Calculated properties

r2SCAN meta-GGA run on amorphous ternary oxide containing gallium and zinc in a mole ratio of 2 to 1, Zn atom (neighbours O at 1.92, 1.94, 1.98 and 2.08 Å; nearest metal Ga at 2.90 Å; 6.51 Å from the defect) at an O vacancy holding one H (charge 0; as H on metal; the missing O was bonded to 2 Ga and 1 Zn; nearest metals Zn at 1.6 Å, Ga at 1.9 Å, Ga at 2.2 Å, Zn at 3.3 Å and Zn at 3.6 Å) (remark: a learned potential made the glass; this form is never the stable one in HSE06) finished: local s spin magnetization inside the PAW sphere = 0.002 electrons, spin-up minus spin-down p occupancy of the atom's PAW sphere = 0.002 electrons, on-site d spin population (PAW sphere) = 0.002 electrons
HSE06 on r²SCAN geometries run on amorphous indium gallium zinc oxide with an atomic ratio of In:Ga:Zn = 10:1:1, O atom (bonded to 4 In; 2.73 Å from the defect) at interstitial H (charge -1; as H on metal; nearest metals In at 2.0 Å, In at 2.0 Å, In at 2.5 Å, In at 3.0 Å and Zn at 3.1 Å) (remark: such values missed their lab check; a learned potential made the glass; usually not the lowest form at this charge) finished: ¹⁷O C_Q = 2.95 MHz
r²SCAN+rVV10 run on CF3COOH adsorbed on hydroxylated α-Al2O3(0001), with 15.3 bridging OH per nm², coverage 0.73 per nm², intact (remark: not checked against measurements; partly dissociated, with a bond stretched by over 18%) finished: adsorption energy, defined as E(adsorbate/surface) − E(surface) − E(free adsorbate) = -1.18 eV
r2SCAN meta-GGA run on amorphous indium gallium zinc oxide with an atomic ratio of In:Ga:Zn = 2:1:1, In atom (bonded to 6 O; 3.54 Å from the defect) at interstitial H (charge -1; as H on metal; nearest metals In at 1.9 Å, In at 2.0 Å, Ga at 3.2 Å, Ga at 3.3 Å and In at 3.3 Å) (remark: not checked against measurements; a learned potential made the glass; usually not the lowest form at this charge; without the cell's charged background, about 0.2 eV higher per unit of positive charge; with the core hole its sign may differ) finished: initial-state In 1s core-level binding energy shift relative to the In average in the defect-free film = -0.64 eV, initial-state In 1s core-level binding energy shift relative to the same atom in the defect-free structure = -0.04 eV
r²SCAN ΔSCF on r²SCAN+rVV10 geometries run on bare, unpassivated (110) NiAl, surface Ni atom (bonded to 6 Al and 4 Ni, and to Ti of the adsorbate; 0.1 Å below the adsorbate-free surface's top heavy atom; one of 2 alike) beside intact adsorbed Ti(NMe2)4, coverage 1.08 per nm² (remark: its lab check passed, but had no case like this) finished: Ni 2p3/2 core-level binding energy relative to EF (calibrated against one experimental peak) = 852.68 eV, Ni 2p3/2 relative binding energy (substrate line set to zero) = -0.19 eV, initial-state part of BE(Ni 2p3/2) − BE(substrate Ni 2p3/2) = -0.18 eV, final-state contribution to the Ni 2p3/2 core-level shift relative to the substrate peak = -0.01 eV
PBEsol ΔSCF on HSE06 geometries run on Al0.25Ga0.75N capped with Si3N4 on its polar surfaces, Si atom (bonded to 4 N at 1.72 to 1.94 Å; 0.0 Å from the defect's centre; 0.6 Å into the amorphous Si3N4 from the interface at the N face (000-1) of Al0.25Ga0.75N) at a Si dangling bond (backed by three N) (charge +1; 0.6 Å into the amorphous Si3N4 from the interface at the N face (000-1) of Al0.25Ga0.75N) in a stack (remark: atoms' shifts narrowly missed their lab check; one small model of the interface; the frozen core made Si's shifts 12% too large in test molecules) finished: Si 2p binding energy shift with respect to the same atom without the defect = 0.95 eV, initial-state Si 2p binding energy shift relative to the same atom in the defect-free structure = 1.10 eV, final-state component of the Si 2p CLS vs. the same atom in the defect-free cell = -0.15 eV
a collision-limit estimate on CCSD(T)//PBE0-D3(BJ) run on gas-phase reaction TiCp(OEt)3 → TiCp(OEt)2 + OEt (remark: not checked against measurements) finished: log10(k∞,max/s⁻¹) at 200 °C = -19.7, log10(k∞,max/s⁻¹) at 300 °C = -12.6, log10(k∞,max/s⁻¹) at 400 °C = -7.7
CCSD(T)//ωB97X-D3(BJ) run on Br⁻ formation from gas-phase TeBr by electron attachment with loss of atomic Te (remark: not checked against measurements) finished: thermodynamic threshold (T = 0 K) = -1.14 eV
optB88-vdW//rev-vdW-DF2 run on *AlH3Cl → *AlH2Cl + *H on RuAl(100) (Al-terminated) (remark: the same calculation in rev-vdW-DF2 missed its lab check) finished: activation energy from the adsorbed reactant = 0.97 eV
RPBE//rev-vdW-DF2 run on adsorbed N2H4 on Ir(111) with preadsorbed F at 11.6 atoms/nm², 1.03 nm² cell (remark: the same calculation in rev-vdW-DF2 missed its lab check on clean surfaces) finished: energy of adsorption (negative = exothermic) = -2.93 eV, adsorption energy difference from the bare surface (positive if weaker) = -2.19 eV
HSE06 on r²SCAN geometries run on amorphous In-Ga-Zn oxide (In:Ga:Zn = 1:2:1), O atom (bonded to 1 In, 1 Ga and 1 Zn at 1.83 to 2.07 Å), defect-free, quenched sample 1 (remark: such values missed their lab check; a learned potential made the glass) finished: ¹⁷O C_Q = 4.63 MHz
ωB97M-V/SMD//B3LYP-D4 with no outer waters run on [In(SO4)2(H2O)4]- in aqueous media, octahedral, singlet, ligand bound by 2 sulfuryl O; ligand, in any protonation state: sulfate finished: Wiberg bond order from In to the ligand's sulfuryl O = 0.42, In–OH2 Wiberg bond index = 0.31
HSE06 on r²SCAN+rVV10 geometries run on wurtzite Ga0.75Sc0.25N with Gd on 4.17% of the cation sites, stress-free, one quasi-random Ga34Sc12Gd2N48 cell, lowest unconstrained path found for polarization reversal in 48 formula units (remark: 4f levels left out) finished: calculated band gap (at the transition state) = 3.2 eV
rev-vdW-DF2 run on reaction Mo(cyclo[CCHCHCHCHCH])* → Mo* + cyclo[CCHCHCHCHCH]* on Mo/N-terminated β-Mo2N(001) (remark: this method missed its lab check) finished: activation energy from the adsorbed reactant = 0.84 eV
ωB97M(2)//PBE0-D3(BJ) run on gas-phase reaction Se(OMe)2 → Se(OMe) + OMe (remark: not checked against measurements) finished: ΔH_diss(298 K) of the bond = 246.0 kJ/mol
harmonic transition-state theory on RPBE//rev-vdW-DF2 run on reaction TiCl4* + SiI3* → TiCl3* + SiClI3* on Si-terminated C49-TiSi2(021) (axes a < c < b) (remark: the surface itself rearranges; close to its periodic image, so may depend on the cell's size; DFT didn't follow the whole path) finished: log₁₀(k_−1/s⁻¹), reverse step, per site with θ = 1 for each reacting adsorbate, T = 300 °C = 10.4
G₀W₀@r²SCAN + r²SCAN relaxation energies run on monoclinic zirconium dioxide (#14), Pd substituting for Zr (Pd(Zr)) (remark: less sure for a partly filled d or f shell; a charge may not be stable; the host's gap may be too narrow; not converged with the cell's size; not checked against measurements) finished: (0/-) acceptor level above the valence band = 2.42 eV, (-/2-) double acceptor level above the valence band = 2.47 eV
CCSD(T)//ωB97X-D3(BJ) run on gas-phase electron–SeCl(NCO) collision process yielding the Se(NCO)⁺ fragment ion, a neutral Cl atom and 2 free electrons (remark: not checked against measurements) finished: thermodynamic threshold (T = 0 K) = 11.55 eV
r2SCAN meta-GGA run on InN (P63mc), Ge on In's site at the I2 stacking fault on (0001), charge +1 finished: QTAIM charge of Ge in the site adjacent to the fault plane = 2.00 e, dNN(Ge), site closest to fault plane = 1.916 angstrom, QTAIM charge of Ge at a site remote from the fault = 2.02 e, dNN(Ge) far from the fault = 1.914 angstrom
DFT (PBEsol) run on polar orthorhombic (Pca21) ZrO2 with Ce on 6.25% of the cation sites, (111) film at +2% biaxial strain, one quasi-random Zr30Ce2O64 cell, uniform polarization reversal with the polar and spacer layers swapping roles (remark: not checked against measurements) finished: ferroelectric switching barrier = 19.8 meV per formula unit, ΔE(reversed − initial), same dopant site occupancy = 0.0 meV per formula unit, switched charge density along c divided by two (Ps) = 46.0 μC/cm2
RPBE//r²SCAN+rVV10 run on FeCl2(10-14), reaction FeH* + Cl* → Fe vacancy + FeHCl(g) at a top Fe atom (originally bonded to 5 Cl), 1.50 nm² cell (remark: not checked against measurements; a structure isn't fully relaxed; includes a rearrangement of the surface; its electronic state is in doubt; the vacancy's form may be peculiar to r2SCAN+rVV10) finished: E_des of the etch product = 0.83 eV
ωB97M-V//ωB97X-D3(BJ) run on gaseous RuMe(CO), name: carbonyl(methyl)ruthenium finished: spin multiplicity of the lowest electronic state = 2
RPBE//r²SCAN+rVV10 run on GaAs(110) slab, initially bare, with Cl surface coverage of 4.4 atoms per square nanometre, removal of one surface atom as GaCl3(g), 1.35 nm² cell (remark: not checked against measurements; a rebuilt layer, which a real surface needn't reach; an upper bound) finished: energy of removal at the most favourable site found, using surface ligands where any are needed = 1.77 eV
r2SCAN meta-GGA run on amorphous-phase InGaZnO4, O atom (bonded to 2 In, 1 Ga and 1 Zn; 2.93 Å from the defect) at an O vacancy holding two H (charge 0; as two H on metals; the missing O was bonded to 2 In and 1 Zn; nearest metals In at 2.0 Å, In at 2.4 Å, Zn at 3.2 Å, Ga at 3.3 Å and Ga at 3.6 Å) (remark: such values missed their lab check; a learned potential made the glass) finished: ¹⁷O C_Q = 3.52 MHz, asymmetry ηQ of the quadrupole coupling tensor = 0.24